Calculated properties

crystal, symmetry, method, remark, alloy formation enthalpy from the R3m parent compounds In5NP2Sb2 and In5NAs2Sb2 [meV per atom]
In10N2AsP3Sb4, Pm, r²SCAN, doubtful: it includes the strain energy of another functional's geometry, 0.190